DFT-LDA gives rhombohedral HgZn2S3 [R3m] a mean atomic volume of 20.9 Å^3/atom. r²SCAN predicts that Sr2CaZn [P4mm] has an intrinsic resistivity at 300 K of 26.6 uOhm cm. GGA-PBEsol gives tetragonal TaRh3Zn2 [P4/mmm] an incompressibility of 207 GPa. vdW-DF-C09 predicts that rhombohedral MgHgS2 [R-3m] has an elastic stiffness constant C44 of -7.04 GPa.